Ca1 Cl8 Li2 Pu1 (P-1)
functional: r2SCAN+U
depth of the other spin channel's band edge below the valence band maximum: 0.04 eV
fully spin-polarised energy range at the bottom of the conduction band: 1.05 eV

C₁₈H₁₀Ca₂CuO₁₄ (P-1)
functional: r2SCAN+rVV10
depth of the other spin channel's band edge below the valence band maximum: 0.25 eV
fully spin-polarised energy range at the bottom of the conduction band: 1.22 eV

rubidium hexafluorouranate(IV) (Cmcm)
functional: r2SCAN+U
depth of the other spin channel's band edge below the valence band maximum: 3.31 eV
fully spin-polarised energy range at the bottom of the conduction band: 0.88 eV

Ce2 Rb3 S6 Sc1 (C2/m)
functional: r2SCAN+rVV10
depth of the other spin channel's band edge below the valence band maximum: 2.01 eV
fully spin-polarised energy range at the bottom of the conduction band: 0.10 eV

O9 V4 (Cmmm)
functional: r2SCAN+U
depth of the other spin channel's band edge below the valence band maximum: 1.18 eV
fully spin-polarised energy range at the bottom of the conduction band: 0.62 eV

Cr1 Mn1 O6 Tl1 (C2)
functional: r2SCAN+U
depth of the other spin channel's band edge below the valence band maximum: 0.73 eV
fully spin-polarised energy range at the bottom of the conduction band: 1.09 eV

Fr₂VOF₄·H₂O (C2/c)
functional: r2SCAN+U
depth of the other spin channel's band edge below the valence band maximum: 2.52 eV
fully spin-polarised energy range at the bottom of the conduction band: 0.76 eV

Ce3 I1 S8 Si2 (C2/c)
functional: DFT (r2SCAN)
depth of the other spin channel's band edge below the valence band maximum: 0.02 eV
fully spin-polarised energy range at the bottom of the conduction band: 0.08 eV

Co1 F9 K3 Mg2 (P-3m1)
functional: r2SCAN+U
depth of the other spin channel's band edge below the valence band maximum: 0.96 eV
fully spin-polarised energy range at the bottom of the conduction band: 1.56 eV

Ca1 Cr2 Cu3 O12 Sb2 (Pn-3)
functional: r2SCAN+U
depth of the other spin channel's band edge below the valence band maximum: 0.65 eV
fully spin-polarised energy range at the bottom of the conduction band: 1.19 eV

Ca3 Cu3 O16 P4 (P2₁/c)
functional: r2SCAN+U
depth of the other spin channel's band edge below the valence band maximum: 0.08 eV
fully spin-polarised energy range at the bottom of the conduction band: 0.04 eV

CeBrCl2 (P21/m)
functional: r2SCAN+U
depth of the other spin channel's band edge below the valence band maximum: 0.91 eV
fully spin-polarised energy range at the bottom of the conduction band: 0.88 eV